{"formula": "amorphous In-Ga-Zn oxide (In:Ga:Zn = 1:3:6)", "case": "O atom (bonded to 1 In, 1 Ga and 1 Zn; 3.62 Å from the defect) at interstitial H (charge -1; as H on metal; nearest metals Ga at 1.6 Å, Ga at 2.3 Å, Zn at 2.6 Å, Zn at 3.1 Å and Zn at 3.3 Å)", "xc": "LAK on r2SCAN geometries", "remark": "such values missed their lab check; a learned potential made the glass; usually not the lowest form at this charge", "¹⁷O quadrupolar coupling constant C_Q [MHz]": 4.87}
{"formula": "amorphous InGaZnO4 (cooled at 3 K/ps)", "case": "O atom (bonded to 2 In and 2 Zn at 1.97 to 2.21 Å), defect-free, quenched sample 8", "xc": "r2SCAN with semicore states", "remark": "such values missed their lab check; a learned potential made the glass", "¹⁷O quadrupolar coupling constant C_Q [MHz]": 1.11}
{"formula": "amorphous mixed oxide of indium, gallium and zinc in the atomic proportions 4:1:1", "case": "O atom (neighbours Zn at 1.93 Å (which has 4 O), In at 2.07 Å (5 O), In at 2.16 Å (5 O); 2.56 Å from the defect) at interstitial H (charge -1; as H on metal; nearest metals In at 1.9 Å, Zn at 2.0 Å, In at 2.0 Å, Ga at 3.2 Å and In at 3.5 Å)", "xc": "r2SCAN", "remark": "such values missed their lab check; a learned potential made the glass; usually not the lowest form at this charge; the sign means little, as η is near 1", "¹⁷O quadrupolar coupling constant C_Q [MHz]": 3.05, "EFG asymmetry parameter η": 0.91}
{"formula": "amorphous In-Zn oxide (In:Zn = 2:1)", "case": "O atom (bonded to 2 In and 1 Zn at 1.95 to 2.11 Å), defect-free, quenched sample 2", "xc": "HSE06 on r2SCAN geometries", "remark": "such values missed their lab check; a learned potential made the glass", "¹⁷O quadrupolar coupling constant C_Q [MHz]": 4.60}
{"formula": "a-In-Ga-O (cation ratio In:Ga = 3:1)", "case": "O atom (bonded to 3 In and 1 Ga; to 2 In and 1 Ga without the defect; 3.21 Å from the defect) at an O vacancy holding one H (charge -1; as H on metal; the missing O was bonded to 2 In and 1 Ga; nearest metals In at 2.0 Å, In at 2.0 Å, In at 3.4 Å, In at 3.4 Å and In at 3.5 Å)", "xc": "r2SCAN", "remark": "such values missed their lab check; a learned potential made the glass; metals trap two of the electrons, and in HSE06 such forms are almost never as stable as charge +1", "¹⁷O quadrupolar coupling constant C_Q [MHz]": -2.56, "EFG asymmetry parameter η": 0.85}
{"formula": "a-Ga-Zn-O (cation ratio Ga:Zn = 1:5)", "case": "O atom (bonded to 1 Ga and 2 Zn; 3.12 Å from the defect) at interstitial H (charge -1; as a hydroxyl; nearest metals Zn at 2.5 Å, Zn at 2.6 Å, Zn at 2.7 Å, Zn at 3.0 Å and Zn at 3.0 Å)", "xc": "r2SCAN", "remark": "such values missed their lab check; a learned potential made the glass; it may ionize in a larger cell; metals trap two of the electrons, and in HSE06 such forms are almost never as stable as charge +1", "¹⁷O quadrupolar coupling constant C_Q [MHz]": 3.92, "EFG asymmetry parameter η": 0.76}
{"formula": "amorphous mixed oxide of indium, gallium and zinc in the atomic proportions 3:1:2", "case": "O atom (bonded to 1 In, 1 Ga and 2 Zn; 2.70 Å from the defect) at interstitial H (charge -1; as H on metal; nearest metals Zn at 1.7 Å, In at 1.9 Å, In at 2.8 Å, Zn at 3.0 Å and Zn at 3.2 Å)", "xc": "HSE06 on r2SCAN geometries", "remark": "such values missed their lab check; a learned potential made the glass; usually not the lowest form at this charge; includes a lasting rearrangement of the glass", "¹⁷O quadrupolar coupling constant C_Q [MHz]": -2.33}
{"formula": "a-In-Ga-O (cation ratio In:Ga = 1:1)", "case": "O atom (bonded to 1 In and 2 Ga at 1.91 to 2.15 Å), pristine, quenched model 2", "xc": "r2SCAN with semicore states", "remark": "such values missed their lab check; a learned potential made the glass", "¹⁷O quadrupolar coupling constant C_Q [MHz]": 5.86}
{"formula": "amorphous mixed oxide of indium, gallium and zinc in the atomic proportions 4:2:3", "case": "O atom (bonded to 2 In and 2 Zn; 3.59 Å from the defect) at an O vacancy holding one H (charge +1; as H on metal; the missing O was bonded to 1 In, 1 Ga and 1 Zn; nearest metals Ga at 1.8 Å, In at 2.1 Å, Zn at 2.4 Å, In at 3.2 Å and Zn at 3.3 Å)", "xc": "r2SCAN", "remark": "such values missed their lab check; a learned potential made the glass", "¹⁷O quadrupolar coupling constant C_Q [MHz]": 2.50, "EFG asymmetry parameter η": 0.34}
{"formula": "a-In-Ga-O (cation ratio In:Ga = 1:5)", "case": "O atom (bonded to 3 Ga at 1.84 to 1.98 Å) (the highest in coupling of 4 such), pristine, quenched model 1", "xc": "HSE06 on r2SCAN geometries", "remark": "such values missed their lab check; a learned potential made the glass", "¹⁷O quadrupolar coupling constant C_Q [MHz]": 6.41}
{"formula": "amorphous mixed oxide of indium, gallium and zinc in the atomic proportions 2:1:2", "case": "O atom (bonded to 2 In and 1 Zn; 3.37 Å from the defect) at an O vacancy holding one H (charge +1; as H on metal; the missing O was bonded to 3 In; nearest metals In at 2.1 Å, In at 2.1 Å, In at 2.6 Å, In at 3.3 Å and Zn at 3.5 Å)", "xc": "HSE06 on r2SCAN geometries", "remark": "such values missed their lab check; a learned potential made the glass", "¹⁷O quadrupolar coupling constant C_Q [MHz]": -3.35}
{"formula": "a-In-Zn-O (cation ratio In:Zn = 1:1)", "case": "O atom (neighbours Zn at 1.95 Å (which has 4 O), Zn at 1.96 Å (5 O), In at 2.14 Å (4 O), In at 2.62 Å (6 O); 2.73 Å from the defect) at interstitial H (charge -1; as H on metal; nearest metals In at 1.8 Å, Zn at 2.3 Å, Zn at 2.6 Å, Zn at 2.7 Å and In at 3.2 Å)", "xc": "LAK on r2SCAN geometries", "remark": "such values missed their lab check; a learned potential made the glass; usually not the lowest form at this charge", "¹⁷O quadrupolar coupling constant C_Q [MHz]": -1.38, "EFG asymmetry parameter η": 0.44}